Calculated properties

Crystal & Symmetry & System & Theory & Remark & Relative energy vs. the P21/m polymorph [meV per atom] \\
\hline
WMo & Cmmm & - & AM05 & doubtful: it includes the strain energy of another functional's geometry & -0.66 \\
CsCl-type CoFe & - & - & r2SCAN & doubtful: it includes the strain energy of another functional's geometry & -101.5 \\
MgSb2 & Amm2 & - & PBE & doubtful: it includes the strain energy of another functional's geometry & 45.60 \\
Zr2N2O & P21/m & started as P-1 & WC & doubtful: it includes the strain energy of another functional's geometry & -0.03 \\
BiSb & F-43m & - & PBEsol & doubtful: it includes the strain energy of another functional's geometry & 298.1 \\
MoAg & Pm-3m & - & PET-OMat-S (machine-learned potential) & - & 567.9 \\
NbW & Cmmm & - & PBEsol & doubtful: it includes the strain energy of another functional's geometry & 0.53 \\
NiTi & I4/mmm & - & PW91 & doubtful: it includes the strain energy of another functional's geometry & 44.89 \\
BaSb2 & Pa-3 & - & SCAN & doubtful: it includes the strain energy of another functional's geometry & 542.0 \\